Calculated properties

| Formula | System | Theory | Remark | ¹⁷O NMR quadrupolar coupling parameter C_Q [MHz] |
|---|---|---|---|---|
| amorphous InGaZnO4 with a low mass density of 4.75 g cm⁻³ | O atom (bonded to 2 In and 1 Zn; to 3 In and 1 Zn without the defect; 3.05 Å from the defect) at interstitial H (charge -1; as a hydroxyl; nearest metals Ga at 2.4 Å, In at 2.5 Å, In at 2.6 Å, In at 2.8 Å and Ga at 3.0 Å) | HSE06 on r²SCAN geometries | such values missed their lab check; a learned potential made the glass; it may ionize in a larger cell; metals trap two of the electrons, and in HSE06 such forms are almost never as stable as charge +1 | 4.62 |
| amorphous In-Ga-Zn oxide (In:Ga:Zn = 2:2:1) | O atom (bonded to 1 In, 2 Ga and 1 Zn; 3.81 Å from the defect) at interstitial H (charge +1; as a hydroxyl; nearest metals Ga at 2.5 Å, Ga at 2.5 Å, In at 2.6 Å, Ga at 2.7 Å and In at 3.1 Å) | LAK on r²SCAN geometries | such values missed their lab check; a learned potential made the glass | 3.38 |